r2SCAN meta-GGA predicts that TiMo$_{3}$CN$_{3}$ in P3m1, #156 ((0001) in-plane biaxial strain of -0.8%) has a calculated electronic band gap of 0.00 eV.

PW91 gives In$_{8}$GeSiO$_{16}$ in P$\bar{1}$, #2 a calculated electronic band gap of 1.16 eV.

HSE06@PBE predicts that boron nitride in Fmm2, #42 ((010) in-plane biaxial strain of +2.4%) has a calculated electronic band gap of 4.52 eV. As measured, unstrained BN (h-BN, P63/mmc) has a band gap of 6.1 eV.

PBE+D3(BJ) predicts that HfTiSe$_{4}$ in C2/m, #12 ((001)-plane biaxial strain: -2.25%, cell clamped out of plane) has a calculated electronic band gap of 0.00 eV.

HSE06@PBE predicts that InGaO$_{3}$ in C2/m, #12 (external pressure of 8 GPa) has a calculated electronic band gap of 3.35 eV. Experimentally, InGaO3 (β-Ga2O3 type, C2/m) at ambient pressure has a band gap of 3.3 eV (approximate).

DFT (PBE) gives Ni-diopside (CaNiSi$_{2}$O$_{6}$) (ε_[001] = +2%, uniaxial) a calculated electronic band gap of 1.61 eV.

r2SCAN meta-GGA predicts that Li$_{3}$SnC$_{2}$ in Imm2, #44 has a calculated electronic band gap of 0.36 eV.

HSE06@PBE gives a two-dimensional structure of HfSSe (uniaxial Δa/a$_{0}$ = +3.2% at fixed transverse dimensions, with a the shortest lattice vector) a calculated electronic band gap of 1.66 eV.

r2SCAN meta-GGA predicts that PbSnSSe in Amm2, #38 (external pressure of 6 GPa) has a calculated electronic band gap of 0.56 eV.

HSE06@PBE gives α-mercury(II) sulfide ((10$\bar{1}$0) in-plane biaxial strain of -1.5%) a calculated electronic band gap of 1.85 eV. Measurements on unstrained HgS (P3121) find a band gap of 2.0 eV (red form).

DFT (PBE) gives beta-disodium disulfide (+1% strain along [0001], no Poisson relaxation) a calculated electronic band gap of 1.21 eV.

HSE06@PBE gives carborundum in Cm, #8 a calculated electronic band gap of 1.58 eV. Measurements on SiC (phase not stated) find a band gap of 2.86 eV (indirect).

DFT (PBEsol) predicts that α-lithium aluminium oxide in R$\bar{3}$m, #166 ((0001) in-plane biaxial strain of -1.2%) has a calculated electronic band gap of 6.72 eV.

DFT-LDA predicts that BaPbHf$_{2}$O$_{6}$ in Pmm2, #25 has a calculated electronic band gap of 3.49 eV.

HSE06+D3(BJ) predicts that Y$_{2}$Sc$_{3}$AlN$_{6}$ in C2/m, #12 (external pressure of 15 GPa) has a calculated electronic band gap of 1.06 eV.

r2SCAN meta-GGA gives MoCrGe2S2 in P2/m (remark: not the ground state) a calculated electronic band gap of 0.00 eV.